optPBE-vdW run on Ta2Sn2S7Se (P3m1) finished: density of states within about 0.4 eV of the Fermi energy = 0.328 states/eV per atom
AM05 run on Pt2PdNi5 (R3m), Ag substituting for Ni (site 1 of 5), 20% Ag finished: density of states within about 0.4 eV of the Fermi energy = 1.341 states/eV per atom, spin polarisation of the electronic states near the Fermi level = -55.31 %, cell spin magnetic moment = 3.312 μ_B, largest local spin magnetic moment μ_spin = 0.765 μ_B
r2SCAN run on Hf4ZrS8Te2 (P3m1), neutral sulfur vacancy defect (site 4 of 8), 45-atom cell finished: density of states within about 0.4 eV of the Fermi energy = 0.306 states/eV per atom
r2SCAN run on Hf3Zr3C2N4 (P3m1) finished: density of states within about 0.4 eV of the Fermi energy = 0.255 states/eV per atom
r²SCAN+D3(BJ) run on ScHf3Te8 (C2/m), neutral interstitial nitrogen, 24-atom cell finished: density of states within about 0.4 eV of the Fermi energy = 0.357 states/eV per atom
PBEsol run on Ti5VRh6 (Immm) finished: density of states within about 0.4 eV of the Fermi energy = 0.765 states/eV per atom, Hill shear modulus = 78.21 GPa, VRH Young's modulus = 209.4 GPa, ν (Hill average) = 0.339, longitudinal sound speed in the polycrystalline material = 6.024 km s⁻¹, shear sound speed (polycrystalline) = 2.974 km s⁻¹
r²SCAN+rVV10 run on Nb2MoCN2 (P3m1), neutral C vacancy, 24-atom cell finished: density of states within about 0.4 eV of the Fermi energy = 0.356 states/eV per atom
vdW-DF3-opt2 run on Ti6Ga2P (P-62m) finished: density of states within about 0.4 eV of the Fermi energy = 0.976 states/eV per atom